formula; case; theory; remark; E_ads of the reactant (negative if bound) [eV]; energy of reaction (infinitely separated reactants to product) [eV]; reaction energy at the most favourable site found (product relative to separated reactants) [eV]
Si(110) surface with each topmost Si atom bonded to one H atom; etch step (*Si)(*SiH)2SiBr + HF(g) → (*Si)(*SiH)SiBrF + *SiH2 (HF breaking the Si-Si chain bond), in-plane cell area of 1.25 nm²; RPBE//r²SCAN+rVV10; not checked against measurements; -0.09; 0.86; 0.85
F-covered SiO₂(0001) (α-quartz, 9.7 F/nm²); etch step (*O)2SiF2 + CHF3(g) → (*O)SiF3 + *OCHF2 (CHF3 breaking the Si-O back bond), in-plane cell area of 1.44 nm²; rev-vdW-DF2//r²SCAN+rVV10; not checked against measurements; -0.17; 1.32; 0.87